Computed values

[r2SCAN+D4] Sb2OSe2 (C2/m): cell volume per atom = 24.1 Å³/atom
[r²SCAN] Hf4MoIr3 (I4/mmm): cell volume per atom = 17.4 Å³/atom
[r²SCAN] SrLaZnRuO6 (Pc): cell volume per atom = 12.4 Å³/atom
[r2SCANh] CdZn15Nb8N24 (P1): cell volume per atom = 12.7 Å³/atom